Simulation summary

La2Co2SnSi in P4mm by DFT (PBEsol) (remark: doubtful: it relaxed to a cell whose proportions differ from the given one's by over 8%; without LO-TO splitting) -> top optical phonon 324 cm-1
K2AsOF5 in I4mm by r2SCAN meta-GGA -> energy of formation -2.54 eV/atom
Ir$_{2}$CoCuAl$_{4}$ in C222, no. 21 by r2SCAN meta-GGA -> net moment 0.22 μB/atom
Ti$_{2}$HfRh$_{3}$ in P4/mmm, no. 123, on the lattice of Ti2NbRh3 by r2SCAN meta-GGA -> mean distance to the nearest neighbour 2.657 Å, mean distance from the Hf site to its 12 nearest neighbours 2.898 Å